Calculated properties

formula  system  functional  remark  initial-state contribution to the Ga 1s binding energy shift from the average over Ga atoms in the defect-free film [eV]  initial-state Ga 1s core-level binding energy shift relative to the same atom in the defect-free structure [eV]
amorphous Ga-Zn-O with Ga:Zn = 2:1  Ga atom (bonded to 4 O; 3.19 Å from the defect) at interstitial H (charge -1; as H on metal; nearest metals Ga at 1.5 Å, Ga at 2.5 Å, Ga at 2.8 Å, Ga at 3.0 Å and Ga at 3.1 Å)  r2SCAN  not checked against measurements; a learned potential made the glass; usually not the lowest form at this charge; without the cell's charged background, about 0.2 eV higher per unit of positive charge; with the core hole its sign may differ  0.10  0.07
amorphous In-Ga oxide (In:Ga = 1:5)  Ga atom (bonded to 4 O; 3.50 Å from the defect) at an O vacancy holding one H (charge -1; as H on metal; the missing O was bonded to 3 Ga; nearest metals Ga at 1.8 Å, Ga at 1.8 Å, Ga at 2.6 Å, Ga at 3.4 Å and Ga at 3.5 Å)  r2SCAN  not checked against measurements; a learned potential made the glass; metals trap two of the electrons, and in HSE06 such forms are almost never as stable as charge +1; includes a lasting rearrangement of the glass; without the cell's charged background, about 0.2 eV higher per unit of positive charge; with the core hole its sign may differ  0.05  -0.04
amorphous Ga-Zn oxide (Ga:Zn = 5:1)  Ga atom (bonded to 4 O; 3.73 Å from the defect) at interstitial H (charge -1; as a hydroxyl; nearest metals Zn at 2.5 Å, Ga at 2.5 Å, Ga at 2.5 Å, Ga at 2.6 Å and Ga at 2.8 Å)  r2SCAN  not checked against measurements; a learned potential made the glass; metals trap two of the electrons; includes a lasting rearrangement of the glass; without the cell's charged background, about 0.2 eV higher per unit of positive charge; with the core hole its sign may differ  0.05  -0.09
amorphous Ga2O3 (a-Ga2O3)  Ga atom (bonded to 4 O; 3.40 Å from the defect) at interstitial H (charge -1; as a hydroxyl; nearest metals Ga at 2.4 Å, Ga at 2.6 Å, Ga at 2.8 Å, Ga at 2.8 Å and Ga at 2.9 Å)  r2SCAN  not checked against measurements; a learned potential made the glass; metals trap two of the electrons; without the cell's charged background, about 0.2 eV higher per unit of positive charge; with the core hole its sign may differ  0.15  -0.11
non-crystalline In–Ga–Zn oxide with [In]:[Ga]:[Zn] = 3:2:1  Ga atom (bonded to 5 O; 3.38 Å from the defect) at an O vacancy (charge +2; the missing O was bonded to 3 In and 1 Zn; nearest metals In at 2.3 Å, In at 2.3 Å, Zn at 2.5 Å, In at 2.5 Å and Ga at 3.4 Å)  r2SCAN  not checked against measurements; a learned potential made the glass; includes a lasting rearrangement of the glass; without the cell's charged background, about 0.2 eV higher per unit of positive charge; with the core hole its sign may differ  0.10  -0.03
non-crystalline In–Ga–Zn oxide with [In]:[Ga]:[Zn] = 2:3:1  Ga atom (bonded to 5 O; 2.31 Å from the defect) at interstitial H (charge +1; as a hydroxyl; nearest metals Ga at 2.3 Å, Ga at 2.6 Å, In at 2.6 Å, In at 3.0 Å and Ga at 3.0 Å)  r2SCAN  not checked against measurements; a learned potential made the glass; without the cell's charged background, about 0.2 eV higher per unit of positive charge; with the core hole its sign may differ  0.27  0.15
amorphous Ga-Zn oxide (Ga:Zn = 1:2)  Ga atom (bonded to 4 O; 3.34 Å from the defect) at an O vacancy (charge +2; the missing O was bonded to 1 Ga and 2 Zn; nearest metals Zn at 2.1 Å, Zn at 2.1 Å, Ga at 2.5 Å, Zn at 2.9 Å and Zn at 3.3 Å)  r2SCAN  not checked against measurements; a learned potential made the glass; includes a lasting rearrangement of the glass; without the cell's charged background, about 0.2 eV higher per unit of positive charge; with the core hole its sign may differ  0.09  0.02
amorphous In-Ga oxide (In:Ga = 2:1)  Ga atom (bonded to 4 O; 3.97 Å from the defect) at an O vacancy holding one H (charge -1; as H on metal; the missing O was bonded to 4 In; nearest metals In at 2.0 Å, In at 2.2 Å, In at 2.4 Å, In at 2.6 Å and Ga at 3.4 Å)  r2SCAN  not checked against measurements; a learned potential made the glass; it may ionize in a larger cell; metals trap two of the electrons, and in HSE06 such forms are almost never as stable as charge +1; includes a lasting rearrangement of the glass; without the cell's charged background, about 0.2 eV higher per unit of positive charge; with the core hole its sign may differ  -0.04  0.46